Calculated properties

LaPt2AlSi (P4/nmm) | r2SCAN meta-GGA | modulus of rigidity (G) 38.8 GPa | E 107 GPa | Poisson coefficient 0.37 | crystal density 10.3 g cm⁻³ | bulk modulus (K) 140 GPa | elastic anisotropy (universal index) 2.2